Relaxed structures from a DFT study of these cases:
- C on O's site with added H near the interface of amorphous HfO2 on amorphous In3GaZn2O8
- C on O's site near the interface of amorphous HfO2 on amorphous In3GaZn2O8

They can include metastable forms and reference structures, such as a clean host or a free molecule. Learned potentials proposed many of the starting structures, and made any amorphous part.

A periodic cell (CGa10HHf40In30O159Zn20, charge +3), relaxed in HSE06:
261
Lattice="11 0 0 0 11 0 0 0 26.6804" pbc="T T T"
O 4.387 5.782 0.341
In 1.742 9.236 0.257
O 5.065 0.018 0.53
Ga 0.856 4.069 0.738
O 3.499 8.287 0.738
In 9.671 1.812 0.93
O 10.529 5.382 0.91
Zn 5.063 1.874 1.088
O 0.442 7.774 1.122
O 7.052 5.318 1.428
Zn 6.936 7.408 1.423
O 7.449 9.656 1.468
O 8.892 7.356 1.602
In 9.642 9.399 1.773
In 1.923 0.934 1.921
O 0.629 2.589 1.911
O 1.976 5.075 1.935
O 0.729 10.204 1.898
In 4.866 9.525 1.964
In 3.677 6.541 2.104
Zn 7.226 0.42 2.235
In 8.919 5.256 2.329
O 3.577 2.143 2.442
Zn 5.914 4.139 2.386
Ga 0.76 6.447 2.397
O 9.259 0.407 2.451
O 6.446 2.289 2.475
O 9.203 3.203 2.769
O 5.4 7.636 2.764
O 3.131 10.412 2.952
Zn 3.03 3.825 3.219
O 2.13 7.334 3.322
O 4.617 5.047 3.455
O 10.531 5.926 3.646
O 5.781 10.715 3.551
In 1.555 9.243 3.693
Zn 4.226 0.859 3.848
Zn 7.765 2.444 3.891
O 10.301 9.109 3.891
In 0.016 3.355 3.977
O 7.951 5.628 4.242
O 0.685 1.274 4.304
In 9.959 0.13 4.471
In 5.8 6.595 4.624
In 9.267 7.386 4.598
O 1.851 4.001 4.71
O 7.321 8.097 4.85
O 8.026 0.682 4.87
In 6.639 9.919 5.283
O 3.52 1.288 5.558
O 7.071 3.108 5.613
O 9.835 3.655 5.671
O 3.853 6.982 5.717
Ga 8.122 4.643 5.827
O 1.869 9.444 5.789
In 2.598 5.335 6.078
In 1.564 0.963 6.194
O 6.349 5.531 6.312
O 10.611 0.039 6.544
O 10.051 7.783 6.481
O 4.797 9.713 6.451
Ga 3.353 8.533 6.567
Zn 5.483 3.649 6.729
In 7.657 1.427 6.806
Zn 0.255 9.194 6.94
Ga 4.359 0.439 6.957
O 7.421 10.385 7.158
O 3.745 4.188 7.34
O 1.052 5.559 7.416
O 5.643 1.615 7.473
O 8.84 5.192 7.529
In 10.721 3.969 7.594
O 0.856 2.183 7.888
Ga 9.285 6.962 7.883
O 2.85 0.285 8.004
O 8.944 2.261 8.141
Zn 6.337 6.168 8.103
O 2.834 8.18 8.318
O 7.652 7.534 8.448
In 10.305 0.685 8.588
O 6.217 4.069 8.626
Zn 1.494 6.744 8.924
O 0.384 9.805 8.902
In 7.109 9.447 8.975
Zn 2.35 1.92 9.095
In 4.223 4.574 9.336
O 10.505 7.154 9.314
Zn 5.772 1.9 9.424
In 8.144 3.897 9.362
In 2.382 9.897 9.61
O 8.948 10.193 9.654
O 10.191 4.358 9.755
O 5.319 6.373 9.78
O 3.985 2.564 9.93
O 6.313 0.111 10.036
O 2.668 5.692 10.172
Ga 10.23 8.905 10.197
O 10.147 1.326 10.602
O 7.284 2.496 10.637
O 2.076 0.765 10.719
In 3.847 7.513 10.728
Ga 9.794 6.021 10.801
O 1.799 8.117 10.864
O 6.4 8.736 10.901
O 8.06 5.289 10.966
O 3.923 9.621 10.984
In 8.215 0.668 11.097
O 9.024 7.751 11.23
In 6.896 6.856 11.425
In 10.649 3.099 11.608
Ga 5.536 10.267 11.57
Zn 0.535 0.353 11.782
In 1.799 4.676 11.831
In 3.557 1.847 11.925
O 10.777 9.584 11.91
O 10.93 5.793 12.227
Zn 6.515 3.054 12.28
O 3.732 3.954 12.263
O 5.54 1.207 12.396
O 4.928 6.823 12.523
In 1.177 8.159 12.831
O 7.836 10.543 12.802
In 9.027 8.788 13.044
C 9.054 3.198 13.188
O 10.866 1.306 13.282
O 8.164 2.266 13.278
Ga 4.542 5.182 13.321
O 2.162 6.338 13.521
O 5.24 9.978 13.537
O 2.68 1.004 13.582
O 6.134 4.286 13.623
O 7.483 7.496 13.674
Zn 5.673 8.106 13.906
O 1 3.838 14.111
O 9.203 4.03 14.128
O 10.523 7.728 14.061
Hf 6.464 0.501 14.268
Hf 0.111 5.654 14.344
Zn 3.41 10.346 14.348
O 2.271 8.765 14.582
Zn 9.85 0.498 14.71
Hf 1.264 1.941 14.673
O 5.184 1.951 15.075
O 4.236 5.334 15.142
O 8.162 0.176 15.384
Zn 8.09 6.75 15.353
Hf 3.043 7.003 15.408
O 0.57 10.994 15.517
O 4.84 8.049 15.627
Hf 5.779 3.877 15.678
O 10.369 2.272 15.829
O 9.715 5.758 15.82
O 1.366 6.006 15.993
O 5.89 10.823 16.172
O 2.46 2.368 16.26
O 7.454 2.687 16.283
O 7.042 5.32 16.325
O 3.167 10.706 16.3
Hf 9.114 3.915 16.491
H 10.477 1.825 16.678
Hf 1.43 9.745 16.755
Hf 4.353 1.251 16.866
O 7.625 7.931 16.93
Hf 5.785 8.956 17.172
Hf 7.779 0.857 17.3
O 4.737 3.383 17.308
O 2.528 7.87 17.323
O 10.799 8.246 17.396
O 0.083 4.125 17.578
O 9.494 10.68 17.691
Hf 1.965 3.322 17.924
Hf 0.803 6.533 17.877
O 9.229 2.072 18.22
O 8.613 4.659 18.232
O 5.958 1.257 18.334
Hf 7.047 6.036 18.301
Hf 9.029 8.78 18.306
O 5.332 7.388 18.389
O 4.514 9.886 18.529
O 7.221 9.995 18.472
O 1.304 10.659 18.516
O 3.362 1.928 18.695
O 2.219 5.148 18.774
O 0.854 2.11 19.083
Hf 10.467 0.528 19.294
O 5.981 4.831 19.31
Hf 10.062 3.663 19.45
O 8.335 7.168 19.439
Hf 5.255 3.012 19.454
O 10.7 5.86 19.542
Hf 3.682 8.136 19.452
O 1.532 7.656 19.71
O 10.034 9.433 19.973
Hf 5.909 10.696 20.028
Hf 2.517 0.67 20.105
O 6.835 2.455 20.506
O 4.524 1.014 20.724
O 9.835 1.929 20.708
O 8.739 4.492 20.737
Hf 1.552 5.726 20.728
O 3.643 6.555 20.707
O 2.72 9.687 20.737
O 5.085 9.017 20.905
O 0.644 0.162 21.018
O 0.516 3.953 21.025
Hf 9.302 6.343 21.14
O 4.322 3.685 21.166
Hf 0.715 9.05 21.207
O 7.371 10.625 21.334
O 2.308 1.909 21.717
O 0.135 6.96 21.88
Hf 7.503 3.48 22.006
Hf 0.322 2.117 22.11
O 8.051 7.612 22.078
Hf 4.432 5.479 22.275
O 6.444 5.206 22.393
O 2.281 5.607 22.593
Hf 3.916 9.126 22.617
Hf 4.174 2.137 22.664
Hf 8.232 9.522 22.653
O 1.978 8.545 22.82
O 10.248 9.389 22.784
O 4.236 0.02 23.118
O 8.894 5.373 23.074
O 6.219 2.341 23.253
O 8.928 2.611 23.27
O 4.818 7.373 23.286
O 0.618 0.666 23.72
O 4.072 4.028 23.659
O 0.456 3.241 23.816
Hf 7.298 6.587 23.808
Hf 1.379 6.865 23.866
O 8.645 10.907 24.237
O 7.316 8.641 24.257
Hf 9.745 4.206 24.546
O 3.23 1.802 24.554
Hf 7.563 1.692 24.673
Hf 10.534 10.239 24.69
O 6.163 0.185 24.941
O 10.96 5.901 24.92
O 3.755 9.194 24.854
O 5.784 5.803 24.994
O 2.837 6.307 25.079
O 0.613 8.497 25.242
Hf 4.155 0.107 25.265
Hf 1.204 1.892 25.26
O 8.063 3.502 25.473
O 8.442 6.246 25.491
Hf 3.876 4.346 25.624
Hf 4.527 7.393 25.6
Hf 7.326 9.884 26.068
O 10.879 0.558 26.189
O 10.623 3.115 26.2
O 9.328 9.143 26.218
O 2.194 3.495 26.281
Zn 6.798 4.694 26.299
O 5.293 3.205 26.424
Hf 10.056 7.101 26.369
O 2.406 0.29 26.509
O 7.977 0.954 26.627
O 6.076 8.303 26.552

A periodic cell (CGa10HHf40In30O159Zn20, charge +3), relaxed in HSE06:
261
Lattice="11 0 0 0 11 0 0 0 26.6804" pbc="T T T"
In 1.729 9.238 0.247
O 4.379 5.778 0.338
O 5.072 0.004 0.505
Ga 0.842 4.073 0.728
O 3.486 8.287 0.729
In 9.653 1.814 0.926
O 10.52 5.392 0.91
Zn 5.088 1.863 1.068
O 0.422 7.784 1.117
O 7.042 5.31 1.435
Zn 6.924 7.402 1.42
O 7.435 9.666 1.472
O 8.877 7.357 1.595
In 9.629 9.403 1.771
In 1.928 0.935 1.896
O 0.629 2.588 1.904
O 1.967 5.077 1.923
O 0.718 10.213 1.886
In 4.865 9.52 1.953
In 3.672 6.539 2.103
Zn 7.224 0.406 2.283
In 8.914 5.254 2.329
O 3.588 2.134 2.417
Zn 5.915 4.126 2.402
Ga 0.748 6.449 2.385
O 9.254 0.41 2.459
O 6.444 2.277 2.487
O 9.198 3.198 2.764
O 5.395 7.631 2.764
O 3.129 10.414 2.931
Zn 3.025 3.814 3.181
O 2.119 7.337 3.307
O 4.611 5.038 3.454
O 10.524 5.927 3.642
O 5.772 10.698 3.562
In 1.546 9.248 3.668
Zn 4.221 0.856 3.842
Zn 7.773 2.436 3.905
O 10.29 9.101 3.885
In 0.018 3.332 3.967
O 7.947 5.608 4.248
O 0.682 1.257 4.314
In 9.957 0.114 4.486
In 5.805 6.575 4.623
In 9.27 7.375 4.608
O 1.861 3.968 4.685
O 8.02 0.661 4.883
O 7.321 8.078 4.861
In 6.63 9.897 5.294
O 3.537 1.277 5.562
O 7.073 3.083 5.633
O 9.824 3.616 5.657
O 3.857 6.954 5.687
Ga 8.123 4.624 5.834
O 1.867 9.446 5.757
In 2.627 5.287 6.05
In 1.575 0.933 6.197
O 6.358 5.512 6.323
O 4.785 9.685 6.445
O 10.058 7.761 6.493
Ga 3.337 8.505 6.526
O 10.617 0.011 6.558
In 7.662 1.4 6.826
Zn 5.497 3.616 6.752
Zn 0.278 9.165 6.944
Ga 4.367 0.415 6.962
O 7.422 10.355 7.174
O 1.041 5.48 7.342
O 3.769 4.183 7.356
O 5.651 1.58 7.509
O 8.851 5.164 7.538
In 10.717 3.902 7.577
O 0.875 2.142 7.914
Ga 9.315 6.929 7.901
O 2.841 0.264 7.983
Zn 6.375 6.145 8.106
O 8.966 2.231 8.153
O 2.729 8.118 8.235
O 7.691 7.507 8.502
In 10.327 0.647 8.607
O 6.246 4.021 8.652
Zn 1.492 6.654 8.813
O 0.398 9.763 8.911
In 7.16 9.44 9.006
Zn 2.373 1.865 9.13
O 10.562 7.115 9.315
In 8.18 3.861 9.391
In 4.255 4.534 9.357
Zn 5.806 1.894 9.472
In 2.4 9.85 9.568
O 10.24 4.322 9.744
O 8.995 10.181 9.69
O 5.367 6.347 9.781
O 3.999 2.532 9.962
O 6.411 0.129 10.078
O 2.671 5.692 10.134
Ga 10.27 8.881 10.227
O 4.202 9.492 10.485
O 10.217 1.285 10.626
O 7.336 2.482 10.693
In 3.848 7.444 10.703
O 2.155 0.675 10.754
Ga 9.856 5.98 10.803
O 8.113 5.271 10.97
O 1.916 8.213 10.99
O 6.673 8.792 11.026
In 8.282 0.653 11.164
O 9.13 7.706 11.265
In 6.949 6.842 11.393
In 10.837 3.053 11.528
Ga 5.55 10.206 11.488
Zn 0.617 0.332 11.865
In 1.879 4.726 11.872
O 10.793 9.583 11.949
In 3.55 1.859 11.995
O 3.817 3.977 12.232
O 10.99 5.756 12.226
Zn 6.627 3.023 12.368
O 5.56 1.228 12.45
O 4.982 6.797 12.485
In 1.206 8.225 12.903
O 7.964 10.628 12.962
C 9.284 3.274 13.119
In 9.037 8.791 13.058
O 10.974 1.348 13.328
O 8.389 2.367 13.264
Ga 4.651 5.165 13.315
O 5.176 9.877 13.353
O 2.172 6.376 13.534
O 2.7 0.907 13.603
O 6.233 4.296 13.675
O 7.524 7.494 13.706
Zn 5.7 8.063 13.886
O 9.459 4.101 14.074
O 10.541 7.693 14.074
O 1.255 3.836 14.191
Hf 6.309 0.412 14.275
Hf 0.067 5.708 14.333
Zn 3.474 10.291 14.433
Zn 9.608 0.753 14.687
H 2.064 4.047 14.676
O 2.27 8.773 14.68
Hf 1.222 1.509 14.958
O 5.262 1.975 15.124
O 4.162 5.249 15.093
Zn 8.068 6.733 15.411
Hf 3.039 6.966 15.422
O 0.249 10.709 15.428
O 7.931 0.301 15.509
O 4.84 7.952 15.593
Hf 5.818 3.929 15.733
O 10.476 2.247 15.815
O 9.707 5.746 15.834
O 5.383 10.62 15.927
O 1.343 5.981 15.992
O 2.721 0.052 16.197
O 2.484 2.589 16.211
O 7.529 2.839 16.333
O 6.816 5.519 16.363
Hf 9.34 3.794 16.451
Hf 4.251 1.307 16.815
Hf 1.27 9.668 16.754
O 7.627 7.988 16.93
Hf 5.756 8.927 17.151
O 4.732 3.403 17.327
O 2.467 7.886 17.313
Hf 7.808 1.019 17.391
O 10.73 8.238 17.411
O 0.114 4.205 17.632
O 9.432 10.736 17.746
Hf 1.965 3.369 17.944
Hf 0.739 6.506 17.88
O 5.911 1.257 18.224
O 8.635 4.696 18.152
O 9.236 2.157 18.276
Hf 7.067 6.013 18.328
Hf 8.966 8.83 18.329
O 5.279 7.406 18.377
O 7.139 10.037 18.413
O 4.423 9.906 18.458
O 1.232 10.65 18.501
O 3.334 1.929 18.658
O 2.21 5.198 18.785
O 0.866 2.136 19.106
Hf 10.46 0.584 19.283
O 5.979 4.822 19.338
Hf 5.233 3.008 19.433
Hf 3.626 8.154 19.417
Hf 10.028 3.728 19.472
O 8.309 7.218 19.46
O 10.665 5.89 19.568
O 1.486 7.678 19.704
O 10.001 9.463 19.992
Hf 5.858 10.688 19.989
Hf 2.483 0.682 20.077
O 6.834 2.418 20.441
O 4.502 1.034 20.679
O 9.816 1.978 20.727
O 8.672 4.55 20.715
Hf 1.53 5.771 20.743
O 3.611 6.59 20.713
O 2.684 9.707 20.719
O 5.042 9.03 20.858
O 0.622 0.193 21.015
O 0.497 3.994 21.037
O 4.32 3.691 21.151
Hf 9.274 6.387 21.162
Hf 0.679 9.081 21.199
O 7.319 10.615 21.297
O 2.298 1.927 21.694
O 0.116 6.989 21.895
Hf 7.467 3.467 21.961
Hf 0.318 2.145 22.099
O 8.005 7.643 22.082
Hf 4.419 5.489 22.259
O 6.431 5.202 22.395
Hf 4.15 2.144 22.648
O 2.269 5.628 22.6
Hf 3.894 9.126 22.595
Hf 8.196 9.555 22.648
O 1.958 8.565 22.814
O 10.213 9.409 22.783
O 4.215 0.022 23.091
O 8.89 5.42 23.073
O 6.195 2.342 23.216
O 8.88 2.652 23.258
O 4.82 7.381 23.267
O 4.054 4.038 23.645
O 0.595 0.683 23.712
O 0.427 3.255 23.813
Hf 7.272 6.606 23.804
Hf 1.361 6.887 23.871
O 8.623 10.943 24.222
O 7.294 8.668 24.26
O 3.208 1.806 24.534
Hf 9.717 4.229 24.539
Hf 7.534 1.718 24.666
Hf 10.506 10.258 24.683
O 3.746 9.196 24.836
O 6.141 0.207 24.921
O 10.943 5.917 24.922
O 5.763 5.811 24.991
O 2.822 6.322 25.08
Hf 4.137 0.112 25.243
O 0.591 8.516 25.237
Hf 1.182 1.905 25.25
O 8.048 3.518 25.479
O 8.417 6.257 25.49
Hf 3.868 4.351 25.613
Hf 4.512 7.401 25.599
Hf 7.295 9.909 26.074
O 10.865 0.572 26.186
O 10.604 3.127 26.198
O 9.302 9.161 26.213
O 2.183 3.502 26.269
Zn 6.78 4.709 26.301
O 5.286 3.194 26.395
Hf 10.032 7.115 26.366
O 2.398 0.291 26.495
O 7.959 0.966 26.615
O 6.061 8.307 26.558

A periodic cell (CGa10HHf40In30O159Zn20, charge +2, net moment 1 μB), relaxed in HSE06:
261
Lattice="11 0 0 0 11 0 0 0 26.6804" pbc="T T T"
O 5.226 3.352 0
In 1.702 9.233 0.235
O 4.339 5.841 0.327
O 5.047 10.973 0.482
Ga 0.813 4.064 0.728
O 3.46 8.301 0.719
In 9.64 1.807 0.919
O 10.482 5.379 0.918
Zn 5.003 1.782 1.077
O 0.418 7.758 1.103
O 7.041 5.357 1.412
Zn 6.909 7.425 1.412
O 7.408 9.664 1.459
O 8.867 7.362 1.62
In 9.592 9.398 1.766
In 1.868 0.921 1.884
O 0.579 2.58 1.904
O 1.932 5.057 1.934
In 4.822 9.507 1.94
O 0.671 10.194 1.879
Zn 5.738 4.089 2.009
In 3.63 6.548 2.102
Zn 7.197 0.427 2.232
In 8.87 5.24 2.347
O 9.229 0.403 2.443
O 3.519 2.113 2.415
O 6.404 2.258 2.442
Ga 0.708 6.427 2.383
O 9.156 3.196 2.809
O 5.367 7.628 2.756
O 3.073 10.394 2.914
Zn 3.007 3.808 3.194
O 4.617 4.998 3.343
O 2.08 7.322 3.3
O 5.715 10.697 3.523
O 10.491 5.91 3.656
In 1.494 9.229 3.66
Zn 4.157 0.838 3.824
Zn 7.646 2.47 3.89
O 10.236 9.093 3.897
In 10.974 3.352 3.996
O 0.605 1.284 4.341
O 7.926 5.581 4.291
In 9.897 0.12 4.474
In 5.795 6.464 4.556
In 9.219 7.366 4.615
O 1.849 3.944 4.71
O 7.952 0.648 4.849
O 7.25 8.022 4.877
In 6.55 9.861 5.226
O 3.43 1.272 5.512
O 7.05 3.068 5.671
O 9.808 3.63 5.72
O 3.861 6.869 5.665
O 1.802 9.313 5.736
Ga 8.112 4.59 5.876
In 2.631 5.216 6.111
In 1.493 1.002 6.236
O 6.319 5.453 6.346
O 4.709 9.646 6.383
O 9.924 7.751 6.536
Ga 3.295 8.425 6.473
O 10.574 10.979 6.544
In 7.611 1.34 6.804
Zn 5.479 3.555 6.849
Ga 4.234 0.369 6.894
Zn 0.233 9.118 6.928
O 7.371 10.281 7.097
O 5.571 1.499 7.369
O 1.013 5.432 7.356
O 3.827 4.268 7.48
O 8.76 5.136 7.616
In 10.653 3.9 7.654
O 2.734 0.257 7.932
O 0.788 2.141 7.945
Ga 9.215 6.904 7.949
Zn 6.168 6.266 7.981
O 8.847 2.138 8.21
O 2.743 8.041 8.204
In 10.302 0.586 8.579
O 7.585 7.463 8.663
Zn 1.51 6.603 8.797
O 6.19 3.701 8.883
In 7.049 9.495 8.942
O 0.418 9.677 8.877
Zn 5.629 1.795 9.34
O 10.553 7.039 9.295
Zn 2.057 1.929 9.435
In 8.124 3.738 9.494
In 2.46 9.812 9.485
O 8.994 10.034 9.546
In 4.21 4.439 9.557
O 5.324 6.32 9.685
O 10.143 4.243 9.792
O 3.914 2.412 9.903
O 6.509 0.256 9.981
O 2.633 5.718 10.191
Ga 10.305 8.822 10.187
O 4.395 9.406 10.248
O 10.246 1.184 10.573
In 3.833 7.429 10.725
O 2.23 0.426 10.793
Ga 9.887 5.917 10.778
In 6.953 6.995 11.002
O 1.973 8.288 11.036
In 8.362 0.376 11.084
O 8.054 5.286 11.07
O 6.807 8.997 11.087
O 7.74 2.436 11.182
O 1.567 2.995 11.178
O 9.146 7.634 11.23
Ga 5.478 10.293 11.479
Zn 0.635 0.308 11.819
In 10.595 3.01 11.81
O 10.732 9.558 11.921
In 3.509 1.917 11.957
O 3.98 4.098 12.059
In 1.998 4.849 12.072
O 10.916 5.385 12.185
O 5.401 0.988 12.321
C 8.456 2.765 12.278
O 5.141 6.832 12.374
In 1.216 8.316 12.936
Zn 8.105 4.622 13.004
In 9.002 8.738 13.034
O 7.972 10.622 12.954
H 8.263 2.098 13.13
O 10.845 1.35 13.221
Ga 4.891 5.165 13.21
O 5.14 9.815 13.443
O 2.152 6.456 13.506
O 2.65 1.024 13.616
O 6.395 4.32 13.739
O 1.109 3.861 13.889
O 7.616 7.472 13.851
Zn 5.797 8.034 13.906
O 10.553 7.604 13.977
Hf 6.313 0.419 14.21
Hf 0.122 5.674 14.445
Zn 3.399 10.38 14.38
O 9.277 4.772 14.478
Hf 1.184 2.001 14.728
O 2.259 8.788 14.69
Zn 9.796 0.691 14.821
O 4.302 5.338 14.964
O 5.264 1.991 15.066
O 8.032 0.438 15.373
Hf 3.112 6.98 15.415
O 0.504 10.955 15.441
Zn 8.324 6.738 15.51
O 4.888 7.995 15.613
O 10.414 2.448 15.671
Hf 5.862 3.949 15.726
O 1.545 5.82 15.992
O 5.721 10.72 16.043
O 2.48 2.452 16.223
O 7.532 2.853 16.33
O 10.075 6.032 16.319
O 3.092 10.793 16.307
Hf 9.29 3.942 16.445
O 6.996 5.479 16.371
Hf 1.389 9.755 16.728
Hf 4.333 1.293 16.805
O 7.667 7.997 16.962
Hf 5.809 8.948 17.16
Hf 7.817 0.995 17.315
O 4.727 3.448 17.305
O 2.514 7.864 17.297
O 10.826 8.345 17.405
O 0.116 4.112 17.635
O 9.486 10.732 17.65
Hf 0.645 6.467 17.735
Hf 1.993 3.356 17.924
O 5.949 1.296 18.248
O 8.629 4.667 18.229
O 9.236 2.1 18.275
Hf 7.085 6.041 18.338
Hf 9.036 8.85 18.303
O 5.32 7.394 18.379
O 7.212 10.063 18.446
O 4.508 9.888 18.508
O 1.302 10.693 18.502
O 3.38 1.942 18.659
O 2.191 5.184 18.766
O 0.909 2.142 19.137
Hf 10.486 0.58 19.246
O 5.994 4.84 19.341
Hf 5.252 3.025 19.421
Hf 3.634 8.147 19.379
Hf 10.043 3.691 19.458
O 10.683 5.884 19.534
O 8.359 7.225 19.455
O 1.499 7.715 19.733
O 10.018 9.516 19.977
Hf 5.896 10.701 19.994
Hf 2.513 0.698 20.07
O 6.837 2.447 20.471
O 4.53 1.043 20.694
O 9.837 1.95 20.714
O 8.716 4.529 20.748
Hf 1.534 5.785 20.67
O 3.631 6.592 20.686
O 2.727 9.717 20.719
O 5.088 9.036 20.882
O 0.657 0.199 21.005
O 0.492 3.998 21.045
Hf 9.298 6.374 21.133
O 4.332 3.695 21.157
Hf 0.716 9.09 21.174
O 7.34 10.648 21.33
O 2.323 1.937 21.708
O 0.11 6.986 21.89
Hf 7.472 3.492 21.969
Hf 0.339 2.15 22.068
O 8.021 7.633 22.067
Hf 4.401 5.489 22.241
O 6.418 5.219 22.383
Hf 4.166 2.151 22.645
O 2.268 5.626 22.558
Hf 3.909 9.13 22.562
Hf 8.217 9.543 22.627
O 1.969 8.554 22.799
O 10.231 9.411 22.775
O 4.209 0.026 23.093
O 8.866 5.413 23.09
O 6.207 2.356 23.245
O 8.9 2.639 23.246
O 4.827 7.382 23.265
O 0.619 0.676 23.713
O 4.067 4.041 23.662
O 0.435 3.247 23.809
Hf 7.251 6.616 23.77
Hf 1.348 6.873 23.821
O 7.29 8.673 24.239
O 8.632 10.922 24.22
Hf 9.727 4.21 24.513
Hf 7.564 1.698 24.638
O 3.238 1.822 24.566
Hf 10.521 10.252 24.665
O 3.719 9.19 24.822
O 6.138 0.216 24.921
O 10.928 5.915 24.911
O 5.748 5.811 24.986
O 2.815 6.301 25.048
Hf 4.126 0.095 25.223
Hf 1.185 1.905 25.244
O 0.584 8.506 25.225
O 8.038 3.505 25.459
O 8.384 6.276 25.498
Hf 3.848 4.387 25.623
Hf 4.495 7.412 25.577
Hf 7.293 9.899 26.049
O 10.861 0.572 26.178
O 10.59 3.122 26.189
Zn 6.89 4.822 26.246
O 9.298 9.15 26.21
O 2.163 3.522 26.264
Hf 10.024 7.107 26.358
O 2.383 0.285 26.491
O 6.049 8.31 26.532
O 7.955 0.958 26.604
